{"compound": "O vacancy–NH complex near the amorphous SiO2/amorphous InGaZnO4 interface (model 2)", "system": "2.3 Å into the amorphous InGaZnO4 from interface 1", "method": "HISS", "remark": "one site in one model; a metastable level in HSE06; the glass itself may hold the carrier; the passivant doesn't stay bonded at the defect; includes a wider rearrangement of the stack; the same calculation in HSE06 missed its lab check", "+2/+1 CTL referenced to the VBM of amorphous InGaZnO4 [eV]": 2.64}
{"compound": "iron substituting for gallium near the interface of amorphous Al2O3 on amorphous InGaZnO4", "system": "2.3 Å into the amorphous InGaZnO4 from interface 1", "method": "r²SCAN", "remark": "one site in one model; the glass itself may hold the carrier; the same calculation in HSE06 missed its lab check", "+2/+1 CTL referenced to the VBM of amorphous InGaZnO4 [eV]": 0.06, "+1/0 CTL referenced to the VBM of amorphous InGaZnO4 [eV]": 0.98}